Calculated properties

Calculations on the reaction Mo((CH3)3CNH)(NH3)* → Mo((CH3)3CNH)(NH2)* + H* on Mo/N-terminated β-Mo2N(001) with harmonic transition-state theory on optB88-vdW//rev-vdW-DF2 (remark: the same calculation in rev-vdW-DF2 missed its lab check on barriers; the program warned about an electronic state) yield a log10 k_fwd (s⁻¹) at 200 °C of 7.8, a log10 k_fwd (s⁻¹) at 300 °C of 8.6, a log10 k_fwd (s⁻¹) at 400 °C of 9.2 and a log10 of the reverse rate constant in s⁻¹ at 300 °C, per site at unit coverages of -1.9.
Calculations on the reaction chain-C6* → CCCCC* + C* on Si-terminated Mo3Si(110) (chain-C6: a chain of bare carbon atoms) with harmonic transition-state theory on rev-vdW-DF2 (remark: this method missed its lab check on barriers) yield a log10 k_fwd (s⁻¹) at 200 °C of 2.7, a log10 k_fwd (s⁻¹) at 300 °C of 4.6, a log10 k_fwd (s⁻¹) at 400 °C of 6.0 and a log10 of the reverse rate constant in s⁻¹ at 300 °C, per site at unit coverages of 8.5.